DFT results

HSE06 gives trigonal SrScHf$_4$Pt$_4$Cu$_2$Sn$_5$Sb [P3m1, trigonal] (remark: without spin-orbit coupling) a calculated E$_{gap}$ of 0.1 eV.
r²SCAN predicts that monoclinic praseodymium bismuth hafnium oxide (PrBiHf$_2$O$_7$) [P2$_1$, monoclinic] (remark: 4f moments left out) has a magnetic moment per atom of 0.0 Bohr magnetons per atom.
r²SCAN gives orthorhombic Sc$_3$Hf$_4$Ir$_4$Pt$_3$Sb$_7$ [Imm2, orthorhombic] a density of 11.48 g/cc, a ΔE vs. competing phases of 6 meV/atom and a cohesive energy of 5.95 eV atom⁻¹.
r²SCAN gives the (111) surface of Mo2B [I4/m] a work function φ of 4.2 eV.
r²SCAN, with a core hole gives Ba3Pt [Pnma] (element: Pt) a site-averaged platinum 4f7/2 XPS binding energy calculated with a core hole of 71.29 eV and a range of Pt 4f7/2 core-level binding energies across sites of 0.00 eV.
Boltzmann equation in r²SCAN+rVV10 gives Te7S2 [C2] (temperature: 300) a lattice thermal conductivity (κ$_{xx}$ + κ$_{yy}$ + κ$_{zz}$)/3 at 300 K (r2SCAN, BTE) of 0.70 W m-1 K-1, a worst-direction phonon thermal conductivity k$_{ph}$ at 300 K (Boltzmann transport, r2SCAN) of 0.40 W m-1 K-1, a κ$_{ph}$ anisotropy ratio (max/min, 300 K, r2SCAN-BTE) of 2.54, an average phonon broadening relative to mode frequency at 300 K from the BTE with the r2SCAN functional of 3.30 % and a coherence fraction κ$_C$/(κ$_P$ + κ$_C$) at 300 K from r2SCAN BTE calculations of 11.91 %.
r²SCAN predicts that the (10-14) surface of K3Li4Lu7SnO16 [R3m] has a surface energy γ of 0.8 J/m^2.
r²SCAN+rVV10 gives the (100) surface of Al3Si10P3 [Pmm2] (remark: may be polar) a surface energy γ of 1.6 J/m^2.
r²SCAN gives cubic cesium sodium iridium fluoride (Cs$_2$NaIrF$_6$) [Fm$\bar{3}$m, cubic] a ΔH$_f$ of -2.5 eV atom⁻¹.
r²SCAN predicts that cubic sodium calcium copper hydride (NaCaCu$_2$H$_6$) [Fm$\bar{3}$m, cubic] has a compression modulus of 78 GPa.
HSE06+D3 predicts that rhombohedral BiGeSe$_3$ [R$\bar{3}$, rhombohedral] has a ΔH$_f$ of -0.4 eV atom⁻¹.
a calculation of effective masses (r²SCAN on HSE06's structure, without spin-orbit coupling) gives hexagonal SiP$_2$O$_7$ [P6$_3$/m, hexagonal] a DOS effective mass of electrons m$_{de}$ of 0.53 m0, a density of states effective mass of holes m$_{dh}$ of 6.01 m0, an average effective mass of holes of 2.84 m0, a smallest splitting between the lowest and next conduction bands near the conduction band minimum of 1.01 eV, an electron effective mass in the lightest direction of 0.45 m0 and an electron effective mass in the heaviest direction of 0.58 m0.
r²SCAN predicts that monoclinic yttrium tungsten nitride (YWN$_3$) [C2/c, monoclinic] has a shear modulus of 48 GPa and a Young modulus of 117 GPa.
r²SCAN gives cubic lanthanum actinium aluminum oxide (LaAcAl$_2$O$_6$) [Fm$\bar{3}$m, cubic] (temperature: 300) a lattice thermal conductivity κ$_L$ in the c direction at 300 K from the phonon BTE with the r2SCAN functional of 8.87 W m-1 K-1.
r²SCAN predicts that Na2Pb2Te3 [R-3m] has an electronic contribution to the dielectric constant of 10.67.
HSE06, on the structure from r²SCAN, of the electrons alone, at long wavelengths gives trigonal gadolinium gold oxide (GdAu$_3$O$_6$) [P$\bar{3}$m1, trigonal] a HSE06-calculated refractive-index anisotropy Δn of 0.513 and a HSE06 refractive index of 2.300.
r²SCAN+rVV10 predicts that hexagonal barium scandium telluride (Ba$_3$ScTe$_5$) [P6$_3$/mcm, hexagonal] has a volume of 34 Å^3/atom.
r²SCAN gives hexagonal yttrium niobium boride (YNbB$_4$) [P6/mmm, hexagonal] a ρ$_{ph}$(300 K) along the best-conducting direction (r2SCAN, SOC-corrected where applicable) of 18.13 μΩ cm.
Boltzmann equation in PET-MAD, on a structure that the potential relaxed and DFT didn't gives HgZnBe3Te4 [P3m1] (temperature: 300) an average lattice thermal conductivity at 300 K from the Boltzmann transport equation with a machine-learned potential of 8.48 W m-1 K-1, a κ$_L$ along the highest-κ$_L$ direction (BTE, MLIP, 300 K) of 11.02 W m-1 K-1, a lattice thermal conductivity along the least conductive direction at 300 K (BTE, machine-learned potential) of 3.40 W m-1 K-1, a ratio of κ$_L$ along the most conductive direction to that along the least conductive at 300 K (Boltzmann transport, ML interatomic potential) of 3.24, a Tr(κ$_L$)/3 of the isotope-pure crystal at 300 K from the phonon Boltzmann equation with an ML interatomic potential of 9.28 W m-1 K-1 and an average phonon broadening relative to mode frequency at 300 K from the BTE with a machine-learning force field of 0.80 %.
r²SCANh gives trigonal Si$_{19}$As$_4$ [P3m1, trigonal] a calculated E$_{gap}$ of 1.1 eV.
HSE06 predicts that tetragonal mercury indium tin phosphide (HgIn$_2$SnP$_4$) [I$\bar{4}$2m, tetragonal] (temperature: 300, grain: 50) has a c-axis lattice thermal conductivity at 300 K from the Boltzmann transport equation with HSE06 of 8.51 W m-1 K-1 and a proportion of κ$_{lat}$ remaining with grain-boundary scattering in 50 nm grains at 300 K (HSE06 hybrid functional) of 36 %.
r²SCAN predicts that a trigonal intermetallic Cs$_7$Ag$_4$(01$\bar{1}$3) slab [P$\bar{3}$m1, trigonal] has a surface energy γ of 0.1 J/m^2.
r²SCAN+U gives FeO2 [I-42d] a compression modulus of 21 GPa.
vdW-DF-cx gives rhombohedral indium molybdenum sulfide (In$_2$MoS$_2$) [R$\bar{3}$m, rhombohedral] a magnetic moment per atom of 0.0 Bohr magnetons per atom.
Boltzmann equation in r²SCAN+U gives orthorhombic tantalum vanadium oxide (Ta$_2$VO$_6$) [Pbcn, orthorhombic] (temperature: 300) a mode-averaged phonon linewidth normalized by frequency at 300 K in r2SCAN with a Hubbard U correction of 1.4 % and a κ$_C$/(κ$_P$ + κ$_C$) at T = 300 K (r2SCAN+U phonon BTE) of 5.33 %.
r²SCAN predicts that ThCu2Si2 [I4/mmm] has a shear modulus of 79 GPa and a Young modulus of 199 GPa.
HSE06 predicts that tetragonal barium strontium titanium oxide (BaSrTi$_2$O$_6$) [P4/mmm, tetragonal] has a magnetic moment per atom of 0.0 Bohr magnetons per atom.
Boltzmann equation in PET-OMat, on a structure that the potential relaxed and DFT didn't predicts that InV7O18 [P-1] (temperature: 300) has an average phonon broadening relative to mode frequency at 300 K from the BTE with a machine-learning force field of 9.34 %.
r²SCAN gives rhombohedral calcium tantalum nitride (CaTaN$_2$) [R$\bar{3}$m, rhombohedral] a Fermi velocity (RMS average) of 6.68 10⁵ m/s, a plasma frequency along the a axis of 6.01 eV, a Drude plasma frequency for E ∥ b of 6.01 eV and a c-axis plasma energy ħω_p of 3.95 eV.
r²SCAN predicts that Ni2Co3O9 [P-1] has a ΔH$_f$ of -1.1 eV atom⁻¹.
r²SCAN+rVV10 predicts that orthorhombic rubidium silver gallium sulfide (Rb$_3$Ag$_2$GaS$_4$) [Pna2$_1$, orthorhombic] has a volume of 30 Å^3/atom.
r²SCAN predicts that GdCo2 [Fd-3m] has a density of 9.74 g/cc, a ΔE vs. competing phases of 8 meV/atom, a cohesive energy of 4.57 eV atom⁻¹ and an electronic density of states at the Fermi level N(E$_F$) of 1.01 per eV per atom. In the lab, GdCo2 (Fd-3m) shows a density of 9.7 g/cm³ (Laves phase).